According to derived from Berry phases for the Born charges (r2SCAN+U), Zn2VO4 (space group Imma) has a largest principal Born charge of V of 6.17 e.
According to derived from Berry phases for the Born charges (r2SCAN+U), Ni2V4O9 (space group Cc) has a largest principal Born charge of V of 8.65 e.
At the derived from Berry phases for the Born charges (r2SCAN+U) level, Ca2V3O8 (space group C2/m) shows a largest principal Born charge of V of 7.96 e.